Calculated properties

When an In atom (bonded to 4 O and 1 H; to 6 O without the defect; 1.94 Å from the defect) at an O vacancy with one H 2.2 Å away (charge -1; as H on metal; the missing O was bonded to 1 In and 2 Ga; the metals nearest to the vacant site are Ga at 1.0 Å, Ga at 1.8 Å, In at 2.7 Å, In at 3.0 Å and Zn at 3.4 Å) in a-InGaZnO (In:Ga:Zn = 2:1:1) is calculated with r²SCAN (remark: such values missed their lab check, which had only other elements; a learned potential made the glass; metals trap two of the electrons, and in HSE06 such forms are almost never as stable as charge +1; the sign means little, as η is near 1), the quadrupole coupling constant C_Q of ¹¹⁵In is -203 MHz and the quadrupolar asymmetry parameter η_Q is 0.90.
When substitutional Cl on the O site in amorphous In-Zn-O (In:Zn = 1:1) is calculated with r²SCAN (remark: a learned potential made the glass; not checked against measurements; the sites that gave a value needn't be typical; some of the neutral vacancies are shallow in r2SCAN, and may ionise in a larger cell), the standard deviation over sites of the Fermi level, counted upwards from the conduction band minimum, at which the ion takes two electrons and parts into a neutral O vacancy and a distant ion (charge +1) is 0.13 eV.
When a Si dangling bond (backed by three C) near the interface of nitrided SiO2 on the polar faces of 4H-SiC (0.7 Å into the 4H-SiC from interface 1, the Si face, (0001), of 4H-SiC against nitrided SiO2, total charge 0, reaction: Si• + H2S → Si-SH + H) is calculated with HISS (remark: one path at one site in one model; the bonds that change differ from those named; not checked against measurements), the forward reaction barrier is 0.16 eV.
When an O atom (bonded to 2 In, 1 Ga and 1 Zn; 3.15 Å from the defect) at interstitial H (charge -1; as H on metal; nearest metals Zn at 1.7 Å, In at 1.8 Å, Ga at 2.8 Å, In at 3.3 Å and In at 3.4 Å) in amorphous In-Ga-Zn oxide (In:Ga:Zn = 4:1:1) is calculated with LAK on r2SCAN geometries (remark: such values missed their lab check; a learned potential made the glass; usually not the lowest form at this charge), the NQCC C_Q for ¹⁷O is -1.47 MHz.
We ran HSE06 ΔSCF on r2SCAN+rVV10 geometries on a surface In atom (bonded to 3 P, and to Cl of the adsorbate; 0.3 Å below the adsorbate-free surface's top heavy atom) beside reacted SiCl4 (split into Cl3Si (on P) and Cl (on In)) on bare InP(110) surface (coverage 0.68 per nm²) (remark: its lab check passed, but had no case like this; its calibration, in a metal, may not carry over; other products may be lower) and found that its In 3d5/2 BE (vs. E_vac of the adsorbate-free surface, one-point calibration to experiment) is 449.27 eV.
We ran harmonic transition-state theory on rev-vdW-DF2 on the reaction Ni(PF3)4* → Ni(PF3)3* + PF3* on the Ni/Si termination of NiSi(111) precovered by I at 3.9 per nm² (1.54 nm² cell) (remark: this method missed its lab check on clean surfaces' barriers; may be too fast, as any rise to the separated fragments isn't counted) and found that its log10(k_f/s⁻¹) at 200 °C is 2.8, its log10(k_f/s⁻¹) at 300 °C is 4.8, its log10(k_f/s⁻¹) at 400 °C is 6.2 and its log10 of the probability of reaction per impinging gas molecule at 300 °C, provided the layer does not block it is -8.0.
When the band of the C-C stretch of CH3 bonded to C (mixed with the rock of CH3 bonded to C; the 2nd highest in wavenumber of 3 such; one mode per cell) at the reacting site before the step O-H* + O-SiH2(NHtBu)* → (O)2SiH2* + tBuNH2 (earlier: SiH2(NHtBu)2 binds at O-H and loses NHtBu as tBuNH2) on a-InGaZnO4 (6.9 OH/nm²) (1.2 nm² cell) is calculated with r2SCAN+rVV10 (remark: not checked against measurements; one small patch, and a learned potential made the glass), the IR intensity per cell from the dynamic dipole normal to the surface is 0.1 km/mol.
We ran HSE06-D3(BJ)//r2SCAN+rVV10 on the reaction N-H* + Ti(NMe2)4 → N-Ti(NMe2)3* + HNMe2 (first ligand exchange) on dimerized silicon (100)-(2×1) whose dimers each carry one hydrogen atom and one NH2 group, the latter always on the same side of the row (1.18 nm² cell) (remark: its k-points omit Γ, so the gap may be too wide) and found that its vacuum-referenced LUMO level of the slab after the step and desorption of any gaseous product is -2.40 eV.
We ran B3LYP-D4/C-PCM on the intermediate in the aqueous cleavage of the Al-O bond of AlCl2(H2O)-OAl(OH)2(H2O) (a cluster model of Al2O3) by H2O2 (keeping its O-O bond) (3 further explicit waters, etchant at 1 mol/L, a path on which the metal first binds the new group; at this point: with the bond whole and a new group other than water on the metal) and found that its interatomic distance r(Al-O) for the bond to the departing group is 1.900 angstrom.
We ran r2SCAN on HSE06 geometries on the silicon–scandium complex (Si_Hf–Sc_Hf) in monoclinic hafnia in P21/c (charge 0, spin 1/2, about C1 symmetry, nucleus: Si with 5 O at 1.67 to 1.84 Å, part of the defect, 1.73 Å from the atom with the most spin) (remark: a lower, rearranged state exists; the isotropic part lacks core polarization) and found that its isotropic ²⁹Si hyperfine parameter A_iso is 21.3 MHz and its anisotropic ²⁹Si hyperfine constant b (A∥ = a + 2b) is -0.37 MHz.
We ran PBEsol on the band of the skeletal bend at Si bonded to three F and Ir (the lower in wavenumber of 2 such; 2 modes per cell) at the reacting site before the step F* + SiF3* → SiF4 (earlier: SiF4 dissociates at its bond to F) on clean Ir(111) (1.0 nm² cell) (remark: not checked against measurements) and found that its IR intensity per cell from the dynamic dipole normal to the surface is 0.0 km/mol.
We ran r2SCAN on r2SCAN+rVV10 geometries on a C atom (in C9H17N2Zr; bonded to H, 2 C and Zr; one of 5 alike) of the adsorbed product of the step ZrCp(NMe2)3 → Zr(C5H5)(NMe2)2* + NMe2* on bare Ge(100) slab with p(2×2) dimer buckling (coverage 0.78 per nm²) (remark: the product may have lower forms; less sure, as electrons probably drifted into a level that the hole pulls down) and found that its QTAIM charge of C in the presence of the core hole, including the hole's charge is -1.28 e and its ΔN_Bader of the adsorbate (core-hole state minus ground state, overestimates charge transfer) is 0.32.
We ran rev-vdW-DF2 on Hf adatom on a free-standing 1H-NbS2 monolayer with a V_S2 column vacancy (top and bottom S of the same column missing) (where it lands) and found that its Bader effective charge of Hf, positive for electron loss is 1.13 e, its Hirshfeld atomic spin moment, Hf is 0.00 μB, its total spin moment of the cell is 0.0 μB, its nearest-neighbour Hf–S distance is 2.41 angstrom and its nearest-neighbour Hf–Nb distance is 2.78 angstrom.
When Cu self-diffusion along the coincidence interface of Cu(111) with O-terminated α-Al2O3(0001) (matched at 13:4 surface cells, rotated by 13.9°, Al2O3 strained by -4.2% and -4.2%) is calculated with RPBE (remark: the same calculation in r2SCAN missed its lab check; an idealized interface; may depend on the cell's width; not relaxed in its magnetic state), the Cu vacancy migration energy along [-101] is 0.51 eV and the Cu vacancy migration energy along [1-21] is 0.51 eV.
When an O atom (bonded to 3 Ga; to 4 Ga without the defect; 3.37 Å from the defect) at an O vacancy holding one H (charge -1; as H on metal; the missing O was bonded to 2 Ga and 1 Zn; nearest metals Ga at 1.3 Å, Ga at 1.7 Å, Zn at 2.1 Å, Ga at 3.0 Å and Ga at 3.5 Å) in amorphous In-Ga-Zn oxide (In:Ga:Zn = 1:4:1) is calculated with HSE06 on r2SCAN geometries (remark: such values missed their lab check; a learned potential made the glass; metals trap two of the electrons, and in HSE06 such forms are almost never as stable as charge +1), the NQCC C_Q for ¹⁷O is 5.67 MHz.
When CO2 on the wurtzite ZnO (10-10) surface, bare (coverage 0.75 per nm², intact) is calculated with rev-vdW-DF2//r2SCAN+rVV10, the adsorption energy (negative if bound) is -1.03 eV.
We ran G0W0@r2SCAN + r2SCAN relaxation energies on an interstitial platinum atom (Pt_i) in magnesium aluminum oxide spinel (remark: a lower state may be missing; spin-orbit coupling matters here, and is left out; less sure for a partly filled d or f shell; the host's gap may be too narrow; not converged with the cell's size; not checked against measurements) and found that its (2+/+) level relative to the valence band maximum is 3.57 eV and its (+/0) level relative to the valence band maximum is 4.11 eV.
We ran RPBE//r2SCAN+rVV10 on the reaction Ga(C2H5)2* → GaC2H5* + H* + C2H4(g) (β-hydride elimination; the group's β H atom goes to a surface As atom that is two bonds from its site) at a threefold atom at the trench's edge and the dimer atom that it bears (Ga-H and As-Ga(C2H5)2) on otherwise clean GaAs(001) with the β2(2×4) reconstruction (2.55 nm² cell) (remark: not checked against measurements) and found that its forward barrier, highest climb from a minimum to a saddle point is 2.24 eV, its backward barrier from the adsorbed products is 0.51 eV and its energetic span δE, max(E_j − E_i) with state j after state i, desorption included is 2.24 eV.
When Si3Ge (P-4m2) with Zn on 2.08% of the Si sites (7.5×10²⁰ cm⁻³) (ordered alloy, periodic array of neutral dopants, site beside 2 Si and 2 Ge, at the undoped r2SCAN lattice, site symmetry mm2, no spin-orbit coupling) is calculated with HSE06 on r2SCAN geometries (remark: not checked against measurements; another form is close in energy, and other methods may prefer it), the E_V(doped) − E_V(undoped) with the host cores aligned is 0.315 eV, the Bloch spectral weight of the VB edge is 80 %, the fraction of the valence band edge state on zinc is 5.7 %, the shift of the conduction band minimum on doping, referenced to the host atomic cores is 0.080 eV, the unfolded spectral weight of the conduction band minimum is 97 % and the Zn contribution to the conduction band minimum is 1.0 %.
We ran r²SCAN on the yttrium–strontium complex (Y_Hf–Sr_Hf) in ordered Hf0.5Zr0.5O2 in Pc (polar orthorhombic phase, Hf and Zr in alternate (001) planes, charge -1) and found that its O Bader charge averaged over 2 atoms located 4.2 Å from the center of the defect is -1.33 e.
We ran LAK on r2SCAN geometries on a Ga atom (bonded to 4 O; 3.67 Å from the defect) at an O vacancy holding two H (charge 0; as two H on metals; the missing O was bonded to 3 Ga; nearest metals Ga at 1.9 Å, Ga at 1.9 Å, Ga at 2.1 Å, Ga at 3.1 Å and Ga at 3.6 Å) in a-InGaO (In:Ga = 1:5) (remark: such values missed their lab check; a learned potential made the glass) and found that its ⁷¹Ga quadrupole coupling constant (C_Q) is 11.4 MHz.
When the vacancy–indium complex (V_Se–In_Zn) in cubic zinc(II) selenide (in its lowest form at each charge) is calculated with r²SCAN (remark: not checked against measurements), the Ω_rel for q = +1 with E_F at the valence-band maximum is 5.8 Å3, the V_rel (q = +1, E_F = CBM) is 16.3 Å3, the strain derivative of the defect formation energy, dE_f/dε, for biaxial tension in the (001) plane, q = +1, E_F at the VBM is -19 meV/%, the minimum ∂E_form/∂ε over orientations, uniaxial tension along [110] with lateral relaxation, charge state +1, Fermi level at E_v is -19 meV/% and the upper limit over orientations of the formation energy vs. tensile strain slope, uniaxial stress along [110], charge +1, Fermi energy at the valence band edge is -1 meV/%.
When an O atom (in OH; bonded to H, and to 2 W of the surface; donating an H bond to O) of reacted BuPO3H2 (split into C4H10O2P (on W) and OH (on W)) on bare W(110) (coverage 0.67 per nm²) is calculated with r2SCAN on r2SCAN+rVV10 geometries (remark: other products may be lower), the atoms-in-molecules (AIM) charge on O in the ground state is -1.28 e, the QTAIM charge of O in the presence of the core hole, including the hole's charge is -0.85 e and the ΔN_Bader of the adsorbate (core-hole state minus ground state, overestimates charge transfer) is 0.50.
We ran RPBE//rev-vdW-DF2 on the reaction TiCpCl3* → TiCpCl2* + Cl* on Al-terminated γ-TiAl(110) precovered with 3.7 CH3CH(CH2)CH3 per nm² (1.37 nm² cell) (remark: the barrier may be too high, as the path starts above the reactants' lowest state; the surface itself rearranges; the layer rearranges into a higher form than its reference, and a lower one may exist; may include a further rebuilding of the surface; it binds differently on the clean surface; the clean surface's value is doubtful) and found that its E_TS(covered) − E_TS(clean), both relative to the gas phase is 2.16 eV.